Computed values

compound, system, theory, remark, result
amorphous In-Ga-Zn oxide (In:Ga:Zn = 4:1:1), "In atom (neighbours O at 2.07, 2.09, 2.18 and 2.31 Å; H at 1.91 Å; nearest metal In at 3.33 Å; 1.91 Å from the defect) at interstitial H (charge -1; as H on metal; nearest metals In at 1.9 Å, In at 2.0 Å, Ga at 2.8 Å, In at 3.0 Å and In at 3.1 Å)", HSE06 ΔSCF on r2SCAN geometries, "not checked against measurements; a learned potential made the glass; usually not the lowest form at this charge; without the cell's charged background, about 0.2 eV higher per unit of positive charge", In 3d XPS binding energy shift vs. the mean over In atoms in the defect-free film -0.24 eV
Si–N scission by OH⁻(aq) in SiH2(NH2)-NHSiH3 (H-rich nitride/polysilazane cluster model), "plus 3 explicit H2O, etchant conc. 1 M, proceeding associatively", LC-ωPBE-D3(BJ)/SMD//B3LYP-D4, this method missed its lab check, "free energy of the pre-reaction complex with respect to the isolated reactants at 25 °C 36.1 kJ mol⁻¹; activation free energy ΔG‡ from the isolated reactants to TS1 at 25 °C (H transfer with formation of the Si-O bond) 54.4 kJ mol⁻¹; G_rel of the intermediate (adduct, 25 °C, separated reactants as reference) 15.7 kJ mol⁻¹; G(TS2) − ΣG(isolated reactants) for Si–N bond breaking with 2 H transfers at 25 °C 50.7 kJ mol⁻¹; Gibbs energy ΔG of the post-reactive complex relative to the reactants at infinite separation (25 °C) -22.0 kJ mol⁻¹"
amorphous In-Ga-O with In:Ga = 3:1, "O atom (bonded to 3 In and 1 Ga at 1.98 to 2.29 Å), quenched sample no. 3, free of defects", HSE06 on r2SCAN geometries, such values missed their lab check; a learned potential made the glass, ¹⁷O C_Q -2.01 MHz
gas-phase reaction [GaH]2 → 2 GaH, -, a collision-limit estimate on ωB97M-V//PBE0-D3(BJ), not checked against measurements, log10 of the upper-bound first-order rate constant (s⁻¹) in the high-pressure limit at 200 °C 3.9; log10 of the upper-bound first-order rate constant (s⁻¹) in the high-pressure limit at 300 °C 6.0; log10 of the upper-bound first-order rate constant (s⁻¹) in the high-pressure limit at 400 °C 7.4
Si, "B on a lattice site complexed with In on a lattice site, charge 0, C3v symmetry, atom: the defect's B, with 3 Si and 1 In as neighbours", r²SCAN, the structure may be metastable in r2SCAN; the ground state's spin is unsure; a nearby empty level may soften the modes too much, "largest eigenvalue of the on-site force-constant matrix (all other atoms held fixed) 15.3 eV/Å²; on-site IFC (intermediate axis, other atoms fixed) 14.3 eV/Å²; smallest eigenvalue of the on-site force-constant matrix with all other atoms held fixed 5.36 eV/Å²"
clean amorphous InGaZnO4 surface, "C atom (bonded to 3 H and N; one of 8 alike) of intact adsorbed Hf(NMe2)4, adsorption density 0.86 nm⁻²", r2SCAN on r2SCAN+rVV10 geometries, "one small patch, and a learned potential made the glass; partly dissociated, with a bond stretched by over 18%", "ground-state QTAIM charge of C 0.41 e; Bader charge on C in the core-hole state, including the charge of the hole -0.73 e; change in adsorbate Bader electron population from the ground state to the core-hole state (overestimates electron transfer) 0.20; initial-state ΔBE(C 1s) range across like atoms (max − min) 0.67 eV"
gaseous Hf(GeH3)Cl3, name: trichloro(germyl)hafnium, binary-encounter-Bethe (BEB) theory on Hartree-Fock orbitals with an ωB97M-V threshold, not checked against measurements; Hartree-Fock's electronic state may differ from DFT's, maximum total ionisation cross section by electron impact 16.9 Å²; peak position of the electron-impact ionization cross section 68 eV
a free-standing (010) film of 6 cation layers cut from antipolar orthorhombic (Pbca) HfO2, "indexed on a 10.0 × 5.2 × 5.0 Å cell, bare", PBEsol on r2SCAN+rVV10 geometries, not checked against measurements, specific surface energy (mean of both faces) 1.81 J/m2; E − E(bulk monoclinic P21/c) 516.4 meV per cation; bulk energy of the parent phase with respect to monoclinic P21/c bulk 42.3 meV per cation; absolute vacuum-level difference between the two surfaces 0.00 eV
isolated neutral Ga–Sr diatomic system, "lowest electronic state found, head-on collision, vs. center-of-mass energy", scalar-relativistic CCSD(T), not checked against measurements, turning-point distance for a collision energy of 1 eV 2.386 Å; turning-point distance for a collision energy of 3 eV 2.104 Å; turning-point distance for a collision energy of 10 eV 1.738 Å; turning-point distance for a collision energy of 30 eV 1.404 Å; turning-point distance for a collision energy of 100 eV 1.083 Å; turning-point distance for a collision energy of 300 eV 0.828 Å
amorphous In-Ga-Zn oxide (In:Ga:Zn = 2:1:2), "O atom (neighbours In at 2.02 Å (which has 4 O), In at 2.08 Å (6 O), Zn at 2.14 Å (5 O)), defect-free, quenched sample 2, 1 eV broadening, energy scale calibrated to ZnO's measured peak", r2SCAN with half a core hole, such values missed their lab check; a learned potential made the glass, "O K-edge absorption onset at a cross section of 0.25 Mb 530.29 eV; centre of gravity of the oxygen K-edge X-ray absorption spectrum over 528–548 eV 538.37 eV; 1st peak energy in O K-XANES (of 4 peaks) 532.7 eV; O K-edge NEXAFS peak energy (2nd peak out of 4) 535.9 eV; O K-edge XAS peak energy E_peak (3rd of 4) 538.9 eV; E_peak (O K-edge XAS, peak 4 of 4) 546.2 eV"
amorphous In-Zn-O with In:Zn = 1:2, "In atom (bonded to 5 O; 3.91 Å from the defect) (the higher in shift of 2 such) at an O vacancy (charge 0; the missing O was bonded to 2 In and 3 Zn; nearest metals Zn at 2.0 Å, In at 2.0 Å, Zn at 2.1 Å, In at 2.2 Å and Zn at 2.5 Å)", r²SCAN, not checked against measurements; a learned potential made the glass; it may ionize in a larger cell; with the core hole its sign may differ, initial-state indium 1s core-electron binding energy minus its mean value in the film without defects 0.37 eV; initial-state In 1s core-level binding energy shift relative to the same atom in the defect-free structure 0.10 eV
gaseous MnMe2, name: dimethylmanganese, B2GP-PLYP-D3(BJ)//ωB97X-D3(BJ), -, vertical ionization potential 8.61 eV